DFT results

Q: What does r2SCAN+rVV10 give for the (1 3 1) face of Y$_5$LaSb$_6$ [C2/m] (terminated by Y5LaSb6 over Y5LaSb6)?
A: The mean in-plane tensile surface stress is 1.1 N/m.

Task: estimate the r²SCAN result for the (10$\bar{1}$0) face of PtZnAsO$_6$ [P$\bar{3}$1c] (terminated by AsO$_2$ (out of PtAsO$_2$) over 2 O, Pt (out of PtAsO$_2$) and 2 O).
Answer: mean in-plane tensile surface stress -1.1 N/m

Q: What does r²SCAN give for the (100) surface of NbBe2 [Fd-3m] (ending in half a plane of Nb over 2 Be)?
A: The mean in-plane tensile surface stress is 2.1 N/m.

Q: What does r²SCAN give for the (1 0 0) face of CuZrSc$_2$ [P4/mmm] (terminated by a half-occupied layer of Sc over ZrCu)?
A: The mean in-plane tensile surface stress is 1.0 N/m.

Q: What does r²SCAN give for the (10$\bar{1}$0) face of PrLi$_3$Sb$_2$ [P$\bar{3}$m1] (terminated by Li (out of LiSb) over Sb (out of LiSb) and LiPr)?
A: The mean in-plane tensile surface stress is 0.6 N/m.

Task: estimate the r²SCAN result for the (1 1 0) face of β-brass (ZnCu) (terminated by ZnCu over ZnCu).
Answer: mean in-plane tensile surface stress 2.6 N/m

Q: What does r²SCAN give for the (3 1 0) face of IrRhSr$_2$O$_6$ [C2/m] (terminated by Sr over O)?
A: The mean in-plane tensile surface stress is 1.4 N/m.

Q: What does r2SCAN+rVV10 give for the (0 0 1) face of Sn$_5$Te$_6$ [C2/m] (terminated by a half-occupied layer of Sn over 3 Te)?
A: The mean in-plane tensile surface stress is 0.5 N/m.

Q: What does r2SCAN+rVV10 give for Hg₄TeSeS₂(1 0 1) surface [No. 121] (half a layer of Te termination above Hg)?
A: The mean in-plane tensile surface stress is 0.2 N/m.

Q: What does r²SCAN give for the (0 1 0) face of Cu$_3$SbS$_4$ [Pmn2$_1$] (terminated by Cu$_2$S$_2$ over S)?
A: The mean in-plane tensile surface stress is -0.2 N/m.

Task: estimate the r²SCAN result for the (100) surface of LaIrIn2 [Cmcm] (ending in LaIrIn2 over LaIrIn2).
Answer: mean in-plane tensile surface stress 1.7 N/m

Q: What does r²SCAN give for the (1 1 1) face of CsCl-type RhTi (terminated by a half-occupied layer of Ti over Rh)?
A: The mean in-plane tensile surface stress is 1.9 N/m.

Q: What does r²SCAN give for the (201) surface of Gd2Cu2Cd [P4/mbm] (ending in Cu over Gd)?
A: The mean in-plane tensile surface stress is 0.7 N/m.

Task: estimate the r²SCAN result for the (0 0 1) face of LaB$_2$O$_4$Cl [P$\bar{1}$] (terminated by Cl over La).
Answer: mean in-plane tensile surface stress 0.2 N/m

Q: What does r2SCAN+rVV10 give for the (1 1 0) face of zirconium(IV) chloride [P2/c] (terminated by Cl over Cl)?
A: The mean in-plane tensile surface stress is 0.0 N/m.

Q: What does r²SCAN give for the (1 1 1) face of elemental silver (terminated by Ag over Ag)?
A: The mean in-plane tensile surface stress is 1.2 N/m.

Task: estimate the r²SCAN result for the (1 1 0) face of L21 SnNi$_2$Mg (terminated by SnNi2Mg over SnNi2Mg).
Answer: mean in-plane tensile surface stress 2.3 N/m

Q: What does r²SCAN give for the (0 0 1) face of CoNbAs [Pnma] (terminated by Nb over As)?
A: The mean in-plane tensile surface stress is 3.1 N/m.

Task: estimate the r²SCAN result for the (0 1 2) face of PtNi$_3$Si$_4$ [P2$_1$/m] (terminated by 4 Si over Ni$_3$Pt).
Answer: mean in-plane tensile surface stress 0.1 N/m

Task: estimate the r²SCAN result for the (010) surface of Nb4V2Si5 [Ibam] (ending in half a plane of Si over NbSi).
Answer: mean in-plane tensile surface stress 5.1 N/m

Q: What does r²SCAN give for the (0 1 0) face of FeY$_2$C$_4$ [Ibam] (terminated by Y over C)?
A: The mean in-plane tensile surface stress is 2.1 N/m.

Task: estimate the r²SCAN result for the (0001) face of Al$_3$RhCa$_2$ [P6$_3$/mmc] (terminated by a half-occupied layer of Rh over Ca).
Answer: mean in-plane tensile surface stress 1.0 N/m

Q: What does r2SCAN+rVV10 give for the (0 1 0) face of MgSrBaSbP [Cmc2$_1$] (terminated by Ba over P)?
A: The mean in-plane tensile surface stress is -0.7 N/m.

Q: What does r²SCAN give for the (2 0 $\bar{1}$) face of RhY$_2$Si$_2$ [C2/m] (terminated by Y over YSi)?
A: The mean in-plane tensile surface stress is 1.6 N/m.